Simulation summary

1. reaction chd* → cyclo[CH2CHCHCHCHCH]* + H* on Ru(0001) precovered with 1.3 cod per nm², 1.59 nm² cell, chd: 1,3-cyclohexadiene, cod: 1,5-cyclooctadiene: r2SCAN+rVV10//rev-vdW-DF2 (remark: the same calculation in rev-vdW-DF2 missed its lab check on clean surfaces' barriers; any barrier to entering the layer is left out; the top lies below the separated reactants or products) ETS − E(gas-phase reactant) -2.41 eV
2. the reaction SiH2I2* → SiH2I* + I* on Si-terminated IrSi(011) (axes b < a < c) precovered with 4.4 PF3 per nm², 1.57 nm² cell: RPBE//rev-vdW-DF2 ETS − E(gas-phase reactant) 2.79 eV
3. reaction NiCp(NO)* → Ni(Cp)* + NO* on Ni-terminated δ-Ni2Si(100) (axes b < a < c) precovered with 2.9 N(CH3)2 per nm², supercell area of 1.05 nm²: rev-vdW-DF2 (remark: this method missed its lab check on clean surfaces' barriers; the barrier may be too high, as the path starts above the reactants' lowest state; the layer rearranges into a higher form than its reference, and a lower one may exist) ETS − E(gas-phase reactant) -1.54 eV, change in transition-state energy from the clean surface, with both energies relative to the gas 0.79 eV
4. MoO₂Cl₂* dissociation to MoO₂Cl* + Cl* on CO/Mo(110) with 7.1 CO species/nm², supercell area of 1.12 nm²: optB88-vdW//rev-vdW-DF2 (remark: the same calculation in rev-vdW-DF2 missed its lab check on clean surfaces' barriers) ETS − E(gas-phase reactant) -3.75 eV, change in transition-state energy from the clean surface, with both energies relative to the gas 0.72 eV
5. dissociation of adsorbed RhCl(PF₃)₂ to adsorbed RhCl(PF₃) and PF₃ on the Rh(111) surface with CH₃ preadsorbed at a coverage of 6.4 nm⁻², supercell area of 1.57 nm²: RPBE//rev-vdW-DF2 (remark: the barrier may be too high, as the path starts above the reactants' lowest state; any barrier to entering the layer is left out) ETS − E(gas-phase reactant) 0.46 eV
6. reaction AlH3(N(CH3)3)* → AlH3* + N(CH3)3* on Al/Rh-terminated RhAl(110) precovered with 15.8 Al per nm², supercell area of 1.01 nm²: r2SCAN+rVV10//rev-vdW-DF2 (remark: the same calculation in rev-vdW-DF2 missed its lab check on clean surfaces' barriers; the barrier may be too high, as the path starts above the reactants' lowest state; the surface itself rearranges) ETS − E(gas-phase reactant) -0.35 eV, change in transition-state energy from the clean surface, with both energies relative to the gas 2.28 eV
7. MoO₂Br–Br bond-breaking step MoO₂Br₂* → MoO₂Br* + Br* on Si-terminated t-MoSi₂(112) with 6.5 CH₃ nm⁻² preadsorbed, supercell area of 1.24 nm²: r2SCAN+rVV10//rev-vdW-DF2 (remark: the same calculation in rev-vdW-DF2 missed its lab check on clean surfaces' barriers; the layer has a lower arrangement that the search missed; the saddle has no imaginary mode on a rigid slab; the surface itself rearranges; the layer rearranges into a higher form than its reference, and a lower one may exist; may include a further rebuilding of the surface) ETS − E(gas-phase reactant) -1.39 eV, change in transition-state energy from the clean surface, with both energies relative to the gas 2.02 eV
8. Al(Me-amd)I2* → Al(Me-amd)I* + I* on the Al/Ir-terminated IrAl(110) surface, Me-amd: N,N'-dimethylacetamidinate: RPBE//rev-vdW-DF2 (remark: the barrier may be too low, as DFT didn't follow the whole path) ETS − E(gas-phase reactant) -0.41 eV
9. reaction SiH3Cl* → SiH3* + Cl* on Si-terminated CoSi2(111) precovered with 2.7 Me-amd per nm², 1.49 nm² cell, Me-amd: N,N'-dimethylacetamidinate: r2SCAN+rVV10//rev-vdW-DF2 (remark: the same calculation in rev-vdW-DF2 missed its lab check on clean surfaces' barriers; the layer has a lower arrangement that the search missed; any barrier to entering the layer is left out; the saddle is mainly another motion than the bond's breaking) ETS − E(gas-phase reactant) 0.22 eV
10. scission of SiH₃N(CH₃)₂* into N(CH₃)₂* and SiH₃* on Si-terminated TiSi₂ (111) in the C54 structure, precovered with 13.2 F atoms per nm², supercell area of 1.36 nm²: RPBE//rev-vdW-DF2 (remark: the layer has a lower arrangement that the search missed; the barrier may be too high, as the path starts above the reactants' lowest state; the surface itself rearranges; counts from the reactant's rearranged layer; the top may be too high, as its layer is in a higher form than the reactant's; the search may have missed a lower arrangement of the layer; may include a further rebuilding of the surface; the layer is metastable; any barrier to entering the layer is left out) ETS − E(gas-phase reactant) 1.73 eV
11. reaction Al(C2H5)2(EtCp)* → Al(C2H5)2* + (EtCp)* on Al-terminated NiAl(100): optB88-vdW//rev-vdW-DF2 (remark: the same calculation in rev-vdW-DF2 missed its lab check) ETS − E(gas-phase reactant) -2.33 eV
12. the reaction I2* → 2 I* on Si-terminated MnP-type RhSi(011) (axes b < a < c) precovered with 17.7 F per nm², 1.58 nm² cell: r2SCAN+rVV10//rev-vdW-DF2 (remark: the same calculation in rev-vdW-DF2 missed its lab check on clean surfaces' barriers; the surface itself rearranges; the layer rearranges into a lower form than its reference; may include a further rebuilding of the surface; only an estimate, as no saddle converged) ETS − E(gas-phase reactant) 2.22 eV
13. Al(C₂H₅)₃(ads) → Al(C₂H₅)₂(ads) + C₂H₅(ads) on RuAl(100) (Al termination, F precoverage 11.2 nm⁻²), supercell area of 1.07 nm²: optB88-vdW//rev-vdW-DF2 (remark: the same calculation in rev-vdW-DF2 missed its lab check on clean surfaces' barriers; the layer rearranges into a higher form than its reference, and a lower one may exist; any barrier to entering the layer is left out) ETS − E(gas-phase reactant) -1.59 eV
14. elementary step Si₂H₆* → SiH₃SiH₂* + H* on the Si-precovered (15.8 per nm²) Si-terminated PtSi(011) surface, axes b < a < c, supercell area of 1.58 nm²: RPBE//rev-vdW-DF2 (remark: the search may have missed a lower arrangement of the layer) ETS − E(gas-phase reactant) 0.89 eV
15. MoOCl₄(ads) → MoCl₄(ads) + O(ads) on Mo₃Si(110) (Si termination, H precoverage 14.8 nm⁻²), supercell area of 1.35 nm²: rev-vdW-DF2 (remark: this method missed its lab check on clean surfaces' barriers; the saddle has no imaginary mode on a rigid slab; the layer rearranges into a higher form than its reference, and a lower one may exist; any barrier to entering the layer is left out; the saddle is mainly another motion than the bond's breaking) ETS − E(gas-phase reactant) -2.27 eV
16. dissociation of adsorbed SiFI₃ into adsorbed SiFI₂ and adsorbed I on the Si-terminated (021) surface of ZrSi₂ (c < a < b setting): RPBE//rev-vdW-DF2 (remark: the saddle is mainly another motion than the bond's breaking) ETS − E(gas-phase reactant) 0.33 eV
17. Si₃H₈(ads) → SiH₃SiHSiH₃(ads) + H(ads) on NiSi₂(111) (Si termination, Ni precoverage 15.6 nm⁻²), supercell area of 1.15 nm²: rev-vdW-DF2 (remark: this method missed its lab check on clean surfaces' barriers; the barrier may be far too high, as the path may not begin at the reactant's lowest pose) ETS − E(gas-phase reactant) -2.80 eV
18. the reaction AlH3(N(CH3)3)* → AlH2(N(CH3)3)* + H* on Al-terminated θ-CuAl2(001) precovered with 21.9 Cu per nm², 1.46 nm² cell: optB88-vdW//rev-vdW-DF2 (remark: the same calculation in rev-vdW-DF2 missed its lab check on clean surfaces' barriers; the layer has a lower arrangement that the search missed; the surface itself rearranges; counts from the reactant's rearranged layer; the layer is metastable) ETS − E(gas-phase reactant) -2.35 eV, change in transition-state energy from the clean surface, with both energies relative to the gas -1.32 eV
19. reaction Ir(EtCp)(chd)* → Ir(cyclo[C(CHCH3)CHCHCHCH])(chd)* + H* on Ir(211) precovered with 7.7 CO per nm², 1.82 nm² cell, chd: 1,3-cyclohexadiene: optB88-vdW//rev-vdW-DF2 (remark: the same calculation in rev-vdW-DF2 missed its lab check on clean surfaces' barriers; the barrier may be far too high, as the path may not begin at the reactant's lowest pose) ETS − E(gas-phase reactant) -0.69 eV
20. surface reaction Si₂Cl₆(ads) → SiCl₂SiCl₃(ads) + Cl(ads) on Co/Si-terminated CoSi(100) initially covered with CH₂CHCH₂ at 2.6 per nm², supercell area of 1.17 nm²: RPBE//rev-vdW-DF2 ETS − E(gas-phase reactant) 1.00 eV, change in transition-state energy from the clean surface, with both energies relative to the gas 0.77 eV
21. reaction Ni(tmeda)Cl2* → Ni(CH3N(CH2)CH2CH2N(CH3)CH3)Cl2* + H* on Ni/Si-terminated NiSi(111) precovered with 2.6 N(CH3)2 per nm², 1.54 nm² cell, tmeda: tetramethylethylenediamine: RPBE//rev-vdW-DF2 (remark: the barrier may be too low, as DFT didn't follow the whole path; may be bound too weakly, as this method favours another spin) ETS − E(gas-phase reactant) 2.96 eV
22. reaction TaBr₅* → TaBr₄* + Br* on Si-terminated TaSi₂(101̄2) precovered with 6.5 CH₃ per nm², supercell area of 1.53 nm²: r2SCAN+rVV10//rev-vdW-DF2 (remark: the same calculation in rev-vdW-DF2 missed its lab check on clean surfaces' barriers; the saddle has no imaginary mode on a rigid slab; the surface itself rearranges; the layer rearranges into a higher form than its reference, and a lower one may exist; getting through the layer probably has a higher barrier) ETS − E(gas-phase reactant) -0.51 eV
23. SiH₄(ads) → SiH₃(ads) + H(ads) on NbSi₂(101̄2) (Si termination, I precoverage 5.2 nm⁻²), supercell area of 1.53 nm²: r2SCAN+rVV10//rev-vdW-DF2 (remark: the same calculation in rev-vdW-DF2 missed its lab check on clean surfaces' barriers; the surface itself rearranges; the layer rearranges into a higher form than its reference, and a lower one may exist) ETS − E(gas-phase reactant) -0.14 eV, change in transition-state energy from the clean surface, with both energies relative to the gas 0.73 eV
24. reaction ScCp2Cl* → ScCpCl* + (Cp)* on Al/Sc-terminated Al3Sc(111) precovered with 10.3 Sc per nm², supercell area of 2.03 nm²: RPBE//rev-vdW-DF2 (remark: the program warned about an electronic state; DFT didn't follow the whole path) ETS − E(gas-phase reactant) -0.66 eV